| formula | symmetry | system | method | remark | result |
|---|---|---|---|---|---|
| Co2PtSi2 | - | (100) film, about 13 Å thick (on the ordered crystal's own axes), with Ni for the outermost Co | HISS | - | density of electronic states g(E) within roughly 0.2 eV on either side of the Fermi level 0.385 states/eV per atom |
| ThCr2Si2-type SrCo2Si2 | I4/mmm | (100) surface, 5.8 Å film | GGA-PBEsol | - | surface energy 1.70 J m⁻² |
| MgFr₂F₄ | I4/mmm | (100) slab, 10.5 Å film | r²SCAN | - | surface energy 0.35 J m⁻² |
| GaNaSi | P6₃/mmc | - | GGA-PBEsol | - | C33 35.75 GPa; C44 11.24 GPa; ν (Hill average) 0.222; aggregate compressional wave velocity VP 4.977 km/s; transverse elastic wave velocity in the polycrystal 2.976 km/s; Debye temperature (elastic) 348.1 K |
| Ag₆Pt₅ | - | (100) thin film, about 9 Å thick ({211} on the underlying cubic axes), with Ni for the outermost Pt | HSE03 | - | density of electronic states g(E) within roughly 0.2 eV on either side of the Fermi level 0.305 states/eV per atom; near-EF spin polarization -0.27 %; maximum site-projected spin moment 1.022 μB |
| V₃Ca₂O₈ | C2/m | - | r²SCAN | - | maximum site-projected spin moment 0.866 μB |
| AlB₂As₃ | I-4m2 | (100) slab, 7.1 Å film | GGA-PBEsol | doubtful | work function Φ 4.77 eV |
| NbTaCu₃O₈ | P1 | - | AM05 | not the ground state; doubtful: it includes the strain energy of another functional's geometry | mixing enthalpy with respect to P-1 Cu₃Nb₂O₈ and P-1 Cu₃Ta₂O₈ 0.395 meV/atom |
| Co₄W₃NbGe₄ | Pm | - | HSE | - | cell volume per atom 13.2 Å³/atom |
| InCoY₂ | Cmcm | - | PET-OMat-S (machine-learned potential) | - | bulk modulus 57 GPa |
| TlLi₂AsI₆ | - | (11-20) thin film, about 11 Å thick (on the ordered crystal's own axes), with Cl for the outermost I | r²SCAN | doubtful: a label or description may not fit the structure that was computed | computed minimum direct band gap 1.977 eV |
| NiRb₂H₄ | - | (100) thin film, about 9 Å thick (on the ordered crystal's own axes) | HSE12 | - | computed band gap 3.24 eV |
| 12R-Ru₃ZrBa₄O₁₂ | - | - | HISS | - | maximum site-projected spin moment 1.428 μB |
| GaBa₂Se | Cmcm | (100) slab, 9.4 Å film | r²SCAN | - | work function Φ 1.99 eV |
| Fe₃MgO₄ | Pm-3m | - | PBEsol+DMFT | - | computed band gap 3.27 eV |
| Cu₈Au₇V | I4/mmm | middle pair | GGA-PBEsol | doubtful | net spin magnetisation per cell 4.565 μB; defect–defect interaction energy (negative if attractive) -0.167 eV |
| ZrMn6AlSn5 | P-6m2 | neutral Al-on-Sn antisite (site 3 of 4), 39-atom cell | WC | - | density of electronic states g(E) within roughly 0.4 eV on either side of the Fermi level 0.628 states/eV per atom; near-EF spin polarization 1.40 %; maximum site-projected spin moment 2.303 μB |
| OsCs₂O₂Cl₄ | I4/mmm | (100) slab, 10.8 Å film | GGA-PBEsol | - | surface energy 0.10 J m⁻² |
| Al₄CuNi₂ | R-3m | (10-11) slab, 10.4 Å film | GGA-PBEsol | - | computed band gap 0.00 eV |
| Mo₆Ta | I4/mmm | (100) slab, 6.3 Å film | HISS | doubtful: the cells may differ in a second way, such as a distortion that only some of them made, so their differences needn't come from the stated change | density of electronic states g(E) within roughly 0.2 eV on either side of the Fermi level 0.585 states/eV per atom |
| VMoS₃Se | Pm | atomically thin sheet, 2 layers | rVV10 | - | density of electronic states g(E) within roughly 0.2 eV on either side of the Fermi level 0.626 states/eV per atom |
| RhIrHfSc | F-43m | neutral rhodium vacancy, 32-atom cell | r²SCAN+SOC | - | density of electronic states g(E) within roughly 0.4 eV on either side of the Fermi level 0.527 states/eV per atom |
| MgCd4SeTe4 | Cm | As substituting for Te (site 3 of 4), 1 in 12 | MACE-MPA-0 (machine-learned potential) | - | substitution energy E_sub 0.96 eV |
| PdTa₃ | Pm-3n | neutral palladium-on-tantalum antisite defect, 32-atom cell, Pd-rich | optB88-vdW | doubtful: it includes the strain energy of another functional's geometry | formation energy -0.38 eV |
| BiCu₃S₄ | Pmn2₁ | tin dopant on a bismuth site, 1 in 4 | r²SCAN | - | unit cell dimension a 7.606 Å; b 6.558 Å; c-axis lattice parameter 6.390 Å; average bond length at the dopant site (4 nearest neighbors) 2.460 Å; volume change per atom -1.214 % |
| Au2CuSn4 | C2/m | - | r²SCAN | - | density of electronic states g(E) within roughly 0.4 eV on either side of the Fermi level 0.352 states/eV per atom |
| TiHf₂GeO₈ | P2/m | neutral oxygen vacancy (next to 2 Hf and 1 Ti), 24-atom cell, from the pure elements | r²SCAN | - | formation energy 6.79 eV |
| ordered WS₁.₅Se₀.₅ | R3m | - | r²SCAN+D3(BJ) | - | cell volume per atom 18.6 Å³/atom |
| Ga₄CoIr₃Y₂ | P-4m2 | neutral gallium vacancy (site 3 of 3), 30-atom cell | HSE | - | density of electronic states g(E) within roughly 0.4 eV on either side of the Fermi level 0.369 states/eV per atom |
| Mo₃W₄ | C2/m | (110) slab, 8.6 Å film | GGA-PBEsol | - | density of electronic states g(E) within roughly 0.2 eV on either side of the Fermi level 0.886 states/eV per atom |
| magnesium heptaboride | Imma | scandium dopant on a magnesium site (12-fold site), 1 in 4 | HSE | doubtful: it includes the strain energy of another functional's geometry | substitution energy E_sub -0.56 eV |
| FrCsH2O2 | Cm | - | LDA | doubtful: it includes the strain energy of another functional's geometry | mixing enthalpy with respect to Cmc21 FrHO and Cmc21 CsHO 1.106 meV/atom |